Calculated properties

crystal; case; functional; remark; avg. Zr Born effective charge (BEC, aa component) [e]; average Zr Born charge Z* parallel to b [e]; mean Born effective charge Z*cc of Zr [e]; avg. O Born effective charge (BEC, aa component) [e]; average O Born charge Z* parallel to b [e]; mean Born effective charge Z*cc of O [e]
8-formula-unit BaZrO3 perovskite supercell with 1 Na substituted for Ba and 1 F for O; most favourable arrangement found, vanishing stress tensor, Amm2, pseudocubic setting with a ≤ b ≤ c; PBEsol on r²SCAN+rVV10 geometries; not checked against measurements; 6.13; 6.13; 5.79; -2.95; -2.95; -2.80